{"formula": "t-Hf0.5Zr0.5O2 (110) slab in vacuum (P42/nmc, 6 cation layers)", "case": "indexed on a 3.6 × 3.6 × 5.2 Å cell, Hf and Zr in alternate planes, with 1 × (O added as a peroxide) on each face per 26 Å² cell", "xc": "LDA on r²SCAN+rVV10 geometries", "remark": "not checked against measurements; the bare film is only metastable; it may have no barrier to the lower form; only metastable", "adsorption energy per O atom as peroxide, relative to the bare film and O2 (negative if favorable) [eV]": -0.583}